| formula | space group | case | method | computed smallest direct gap [eV] |
|---|---|---|---|---|
| YNaSn2S4 | P2/m | - | HSE | 1.351 |
| K4CuAgSbBi | Cm | - | GW (G0W0@r²SCAN) | 1.976 |
| F | Cmce | at 6 GPa | HSE06+D3 | 6.196 |
| BaAg2GeS3Se | P2_1 | -2% biaxial strain parallel to (100) | mBEEF | 1.118 |